DFT results

Calculations on tantalum nitride (No. 189) (ε-phase structure, in shear on (01-10) along [0001], other stresses relaxed) with r²SCAN (remark: not checked against measurements; in r2SCAN an instability sets in before the peak) yield an engineering shear strain at the peak stress of 24.5 %.